We ran r2SCAN on Co2 La3 Sn7 [Cmmm] and found that its electrons per atom (filled shells, Sn 5s) is 1.4, its band centre from the Fermi level (filled shells, Sn 5s) is -7.39 eV, its electrons per atom (filled shells, Sn 5p) is 2.6 and its band centre from the Fermi level (filled shells, Sn 5p) is -2.70 eV.

When Sc5ZrPt6 [Immm] is calculated with r2SCAN, the electrons per atom (filled shells, Sc 3d) is 1.8, the band centre from the Fermi level (filled shells, Sc 3d) is -3.09 eV, the electrons per atom (filled shells, Zr 4d) is 3.0, the band centre from the Fermi level (filled shells, Zr 4d) is -3.46 eV, the electrons per atom (filled shells, Pt 5d) is 9.0 and the band centre from the Fermi level (filled shells, Pt 5d) is -3.89 eV.

We ran r2SCAN on ordered BaZn₂Ga₁.₅Al₀.₅ [P4̄m2] and found that its electrons per atom (filled shells, Ba 5p) is 6.0, its band centre from the Fermi level (filled shells, Ba 5p) is -13.26 eV, its electrons per atom (filled shells, Zn 3d) is 10, its band centre from the Fermi level (filled shells, Zn 3d) is -7.29 eV, its electrons per atom (filled shells, Ga 4s) is 1.6 and its band centre from the Fermi level (filled shells, Ga 4s) is -5.98 eV.

When Ta11Nb [Cmmm] is calculated with r2SCAN, the electrons per atom (filled shells, Ta 5d) is 4.0, the band centre from the Fermi level (filled shells, Ta 5d) is -1.71 eV, the electrons per atom (filled shells, Nb 4d) is 4.4 and the band centre from the Fermi level (filled shells, Nb 4d) is -1.69 eV.

We ran r2SCAN on Nb6MoRh [Pm-3] and found that its electrons per atom (filled shells, Nb 4d) is 4.2, its band centre from the Fermi level (filled shells, Nb 4d) is -2.03 eV, its electrons per atom (filled shells, Mo 4d) is 5.2, its band centre from the Fermi level (filled shells, Mo 4d) is -1.92 eV, its electrons per atom (filled shells, Rh 4d) is 8.1 and its band centre from the Fermi level (filled shells, Rh 4d) is -3.09 eV.

We ran r2SCAN on Ba3 Si2 Zn1 [P2₁/c] and found that its electrons per atom (filled shells, Ba 5p) is 6.0, its band centre from the valence band top (filled shells, Ba 5p) is -13.96 eV, its electrons per atom (filled shells, Zn 3d) is 10, its band centre from the valence band top (filled shells, Zn 3d) is -7.22 eV, its electrons per atom (filled shells, Si 3p) is 4.3 and its band centre from the valence band top (filled shells, Si 3p) is -1.13 eV.

When SrLa2TeO7 [P21/c] is calculated with r2SCAN, the electrons per atom (filled shells, Te 5p) is 1.2, the band centre from the valence band top (filled shells, Te 5p) is -4.85 eV, the electrons per atom (filled shells, O 2p) is 4.9 and the band centre from the valence band top (filled shells, O 2p) is -1.75 eV.

We ran r2SCAN+rVV10 on F1 I3 Pd1 Rb2 [Amm2] and found that its electrons per atom (filled shells, F 2p) is 5.7 and its band centre from the valence band top (filled shells, F 2p) is -3.95 eV.

We ran r2SCAN+rVV10 on Cd1 Cl3 F1 Rb2 [Immm] and found that its electrons per atom (filled shells, Rb 4p) is 6.0, its band centre from the valence band top (filled shells, Rb 4p) is -8.46 eV, its electrons per atom (filled shells, Cd 4d) is 10, its band centre from the valence band top (filled shells, Cd 4d) is -6.02 eV, its electrons per atom (filled shells, Cl 3p) is 5.7 and its band centre from the valence band top (filled shells, Cl 3p) is -0.99 eV.

We ran r2SCAN on Sn1 Ti6 V1 [Amm2] and found that its electrons per atom (filled shells, Sn 5p) is 3.3 and its band centre from the Fermi level (filled shells, Sn 5p) is -3.25 eV.

We ran r2SCAN+rVV10 on La4SnTe2Se [P2/m] and found that its electrons per atom (filled shells, La 5d) is 2.1, its band centre from the Fermi level (filled shells, La 5d) is -2.76 eV, its electrons per atom (filled shells, La 4f) is 0.2, its band centre from the Fermi level (filled shells, La 4f) is -1.98 eV, its electrons per atom (filled shells, Sn 5s) is 1.3 and its band centre from the Fermi level (filled shells, Sn 5s) is -7.00 eV.

We ran r2SCAN on ordered TiPtSn₀.₅Ge₀.₅ [Pm] and found that its electrons per atom (filled shells, Ti 3d) is 2.8, its band centre from the valence band top (filled shells, Ti 3d) is -1.81 eV, its electrons per atom (filled shells, Pt 5d) is 8.9, its band centre from the valence band top (filled shells, Pt 5d) is -4.12 eV, its electrons per atom (filled shells, Sn 5s) is 1.4 and its band centre from the valence band top (filled shells, Sn 5s) is -7.77 eV.

When La2Pt4Ga3Ge [P-4m2] is calculated with r2SCAN, the electrons per atom (filled shells, Ge 4p) is 2.7 and the band centre from the Fermi level (filled shells, Ge 4p) is -3.53 eV.

When As1 Ca1 Ni4 P2 [P4/mmm] is calculated with r2SCAN, the electrons per atom (filled shells, Ni 3d) is 8.9, the band centre from the Fermi level (filled shells, Ni 3d) is -2.24 eV, the electrons per atom (filled shells, As 4s) is 1.6, the band centre from the Fermi level (filled shells, As 4s) is -12.70 eV, the electrons per atom (filled shells, As 4p) is 3.9 and the band centre from the Fermi level (filled shells, As 4p) is -5.19 eV.

When Bi2 Fe1 Ga1 O6 [P2₁/c] is calculated with r2SCAN+U, the electrons per atom (filled shells, Bi 6s) is 1.8, the band centre from the valence band top (filled shells, Bi 6s) is -8.45 eV, the electrons per atom (filled shells, Bi 6p) is 1.3, the band centre from the valence band top (filled shells, Bi 6p) is -4.01 eV, the electrons per atom (filled shells, Fe 3d) is 5.7 and the band centre from the valence band top (filled shells, Fe 3d) is -6.06 eV.

We ran r2SCAN on Cs2 F5 Sb1 [Cmcm] and found that its electrons per atom (filled shells, Cs 5p) is 5.9, its band centre from the valence band top (filled shells, Cs 5p) is -6.30 eV, its electrons per atom (filled shells, Sb 5s) is 1.6, its band centre from the valence band top (filled shells, Sb 5s) is -5.18 eV, its electrons per atom (filled shells, Sb 5p) is 1.3 and its band centre from the valence band top (filled shells, Sb 5p) is -3.53 eV.